First-principles data

r2SCAN meta-GGA gives Se-substituted 4H-SiC (P63mc, 6.25% of C atoms replaced, dopant density 3.0×10²¹ cm⁻³) (periodic array of neutral dopants, site beside 4 Si (hexagonal), at the undoped r2SCAN lattice, a competing form, moved to the site beside 4 Si (quasi-cubic), site symmetry 3m) (remark: not checked against measurements) a total energy relative to the favored structure with 3m site symmetry of 0.19 eV, a mean nearest-neighbour distance of selenium of 2.290 Å, a shortest Se nearest-neighbor distance of 2.221 Å, a largest distance from Se to a nearest neighbor of 2.313 Å and a displacement of the Se atom from its ideal lattice site of 0.06 Å.